PBE gives Si8TaTiV2 (C222) a DOS near E_F (about ±0.4 eV) of 0.399 states/eV per atom and an energy relative to the composition-weighted average of TiVSi4 and TaVSi4 in their F222 forms of -0.419 meV/atom. SevenNet-l3i5 (machine-learned potential) gives a Ce atom occupying a Si lattice site in willemite-II silicon nitride (1 out of 24) a substitution energy E_sub of 1.75 eV. PBE gives an Al atom occupying a Zn lattice site in ordered Mg0.5Zn0.5F2 (P-42_1m) (1 out of 4) a theoretical width of the largest electronic gap close to E_F of 4.362 eV and a theoretical HOMO-LUMO gap of 0.000 eV. LDA predicts that the (1 0 0) surface of calcium diazenide (CaN2) (I4/mmm) (5.3-Å-thick slab) has a DOS near E_F (about ±0.2 eV) of 0.609 states/eV per atom. LDA gives ordered MgAl0.5In0.5 (P2/m) a DOS near E_F (about ±0.4 eV) of 0.389 states/eV per atom. PBE gives a sheet of ZrSnS2Se2 a cell parameter a of 3.749 Å, a lattice parameter b of 6.654 Å and a geometric thickness (center to center of the outermost atoms) of 3.235 Å. PET-OMAD-S (machine-learned potential) gives the (11-20) PtSeTe surface (P3m1) (9.8-Å-thick slab) a surface energy γ of 0.97 J/m2. PET-OMat-S (machine-learned potential) gives a neutral Si vacancy in inverse Heusler Mn2RuSi (32-atom cell, chemical potentials of the pure elements) an E_form of 3.74 eV. r2SCAN+SOC predicts that the (1 0 0) Bi2Ga3P surface (Imm2) (6.4-Å-thick slab) (remark: doubtful) has a DOS near E_F (about ±0.2 eV) of 0.121 states/eV per atom. PBE gives Mn3Co3S2O4 (C2/m) a DOS near E_F (about ±0.4 eV) of 0.765 states/eV per atom, a degree of spin polarisation around E_F of -24.68 % and a highest spin magnetic moment among all atomic sites of 2.480 μ_B. PET-OMAD-S (machine-learned potential) predicts that the (0 1 0) GePtSiTi surface (Pmc2_1) (13.1-Å-thick slab) has a surface energy γ of 1.61 J/m2. PBE gives a neutral O vacancy (next to 2 Li and 4 Mg) in LiMg6MnO8 (P4/mmm) (32-atom cell, from the pure elements) (remark: doubtful: it includes the strain energy of another functional's geometry) an E_form of 5.88 eV. PET-OMat-S (machine-learned potential) gives the (0 1 0) BaPbS4Sn2 surface (C2/m) (4.2-Å-thick slab) a surface energy γ of 0.16 J/m2. PBE gives the (0 1 0) orthorhombic dimolybdenum carbide surface (9.0-Å-thick slab) a work function Φ of 3.78 eV. In experiments on Mo2C (phase not stated), the work function is 4.74 eV. PBEsol predicts that the (10-10) ordered Sc0.5Ga0.5N surface (R-3m) (3.6-Å-thick slab) has an EA of 3.48 eV. r2SCAN gives a neutral C interstitial in TiMo6 (P-1) (28-atom cell) a DOS near E_F (about ±0.4 eV) of 0.577 states/eV per atom. PBEsol predicts that a 2D sheet of magnesium iodide (MgI2) has an EA of 2.70 eV. PBE predicts that the (010) surface of CuAu (C2/m) (9.6 Å film) has a work function Φ of 4.68 eV. PBEsol gives the (11-20) surface of SnSiC2 (R3m) (5.0 Å film) a VBM depth below vacuum of 4.83 eV. PW91 predicts that the (0 0 1) tetragonal barium peroxide surface (I4/mmm) (10.4-Å-thick slab) has a theoretical electronic band gap of 2.53 eV. LDA gives a neutral In vacancy (site 1 of 4) in In4Ga3AlN8 (Cm) (32-atom cell) a net spin magnetic moment per cell of 2.961 μ_B and a highest spin magnetic moment among all atomic sites of 0.724 μ_B. r2SCAN+D4 predicts that the (11-20) wurtzite cadmium telluride surface (P6_3mc) (9.2-Å-thick slab) has a VBM depth below vacuum of 5.65 eV. Experimentally, CdTe (phase not stated) has an ionisation energy of 5.78 eV (p-type, quoted as hole affinity). r2SCAN predicts that GaIn4P2Sb3 (Cm) has a ΔE_f of -0.24 eV atom⁻¹. SevenNet-l3i5 (machine-learned potential) predicts that In3Ga3TeSe5 (Pm) has a ΔE_f of -0.38 eV atom⁻¹. PET-OMAD-S (machine-learned potential) gives the (1 1 0) surface of cesium telluride (Cs2Te) (Pnma) (9.7-Å-thick slab) a surface energy γ of 0.15 J/m2. PBEsol gives a neutral Ge vacancy (site 2 of 6) in CGe6Si5 (P3m1) (36-atom cell, chemical potentials of the pure elements) an E_form of 1.88 eV. LDA gives Ag2MgPbPt2 (Imm2) a V/N of 18.1 A^3/atom. r2SCAN gives a Hf atom occupying a Ti lattice site in δ-titanium hydride (1 out of 16) a substitution energy E_sub of 0.07 eV. PBE predicts that the (0 1 0) Al3As2P surface (Imm2) (12.0-Å-thick slab) has an EA of 4.32 eV. PBEsol predicts that the (1 1 0) CoFe2Mn surface (P4/mmm) (7.8-Å-thick slab) has a magnetization M of 2.05 μ_B/atom. PBE predicts that the (001) surface of Fe2TeO6 (P42/mnm) (9.0 Å film) (remark: not the ground state) has a magnetization M of 0.89 μ_B/atom. AM05 gives a thin (110)-oriented layer of indium phosphide (InP) (~10 Å thick) an EA of 4.05 eV.